Simulation summary

hybrid DFT (HSE06) gives the (101) surface of Zr4PtAg (space group P4/mmm) (9.5 Å film) an electronic DOS in a window of about ±0.2 eV centered on the Fermi energy of 0.636 states/eV per atom.

DFT (PBEsol) predicts that V7Mo2 (space group C2/m) has an electronic DOS in a window of about ±0.2 eV centered on the Fermi energy of 1.337 states/eV per atom.

DFT (r2SCAN) gives NiSb2 (001) (space group #205) (film thickness 9.3 Å) an electronic DOS in a window of about ±0.2 eV centered on the Fermi energy of 0.369 states/eV per atom.

hybrid DFT (HSE06) gives CaSc4Zn5 (110) (space group #123) (film thickness 7.1 Å) an electronic DOS in a window of about ±0.2 eV centered on the Fermi energy of 0.656 states/eV per atom.

hybrid DFT (HSE06) predicts that HfV3C4 (11-20) (space group #166) (film thickness 4.5 Å) has an electronic DOS in a window of about ±0.2 eV centered on the Fermi energy of 0.337 states/eV per atom.

DFT (r2SCAN) gives a (001) thin film of Ag4Cu (~9 Å slab cut parallel to {111} of the cubic parent structure, with Li occupying the outermost Ag sites) an electronic DOS in a window of about ±0.2 eV centered on the Fermi energy of 0.293 states/eV per atom.

DFT (r2SCAN) gives CaNbIr2Al (100) (space group #119) (film thickness 4.1 Å) an electronic DOS in a window of about ±0.2 eV centered on the Fermi energy of 0.739 states/eV per atom.

PBEsol+SOC gives a (110) thin film of RhPt4 (~9 Å slab cut parallel to {210} of the cubic parent structure, with Co occupying the outermost Pt sites) an electronic DOS in a window of about ±0.2 eV centered on the Fermi energy of 1.815 states/eV per atom, a largest on-site spin moment of 2.072 μB and a maximum absolute local orbital moment of 0.141 μB.

DFT (r2SCAN) gives LaYS2 (11-20) (space group #166) (film thickness 3.9 Å) (remark: doubtful) an electronic DOS in a window of about ±0.2 eV centered on the Fermi energy of 0.966 states/eV per atom.

SG4 predicts that the (110) surface of MgHfNiCu (space group F-43m) (8.8 Å film) has an electronic DOS in a window of about ±0.2 eV centered on the Fermi energy of 0.783 states/eV per atom.

hybrid DFT (HSE06) gives a (010) thin film of Sc2ZrNiAu2Al3 (t_film ≈ 12 Å, surface ∥ parent {10-10}_hex, Hg replacing the outermost Au) an electronic DOS in a window of about ±0.2 eV centered on the Fermi energy of 0.393 states/eV per atom.

HLE17 predicts that SrAuBi (11-20) (space group #187) (film thickness 11.9 Å) has an electronic DOS in a window of about ±0.2 eV centered on the Fermi energy of 0.171 states/eV per atom.